Within HSEsol, YScAl2N4 (P2/m) (-1.5% biaxial strain in the (001) plane) is found to have a calculated band gap of 1.6 eV.

LiSbTe2 (P-3m1) was studied in vdW-DF-cx, where its calculated band gap equals 0.6 eV.

Within DFT (PBE), PtNiGeSi (Pm) (-1% biaxial strain in the (010) plane) is found to have a calculated band gap of 0.0 eV.

Within DFT-LDA, CdSe (cadmium selenide) (P3121) (on the lattice of HgSe) is found to have a calculated band gap of 0.0 eV. As measured, unstrained CdSe (P63mc) has a band gap of 1.7 eV (bulk).

α-magnesium chloride (R-3m) was studied in HSE06 hybrid DFT, where its calculated band gap equals 7.0 eV. As measured, it has a band gap of 9.2 eV.

BaI2 (barium iodide) (Pnma) was studied in HSE06@PBE, where its calculated band gap equals 4.1 eV.

Within revPBE, In2PSb (P3m1) (P3m1 order with 50% unlike pairs) is found to have a calculated band gap of 0.0 eV.

Within DFT (PBE), BaSnF6 (R-3) is found to have a calculated band gap of 5.5 eV.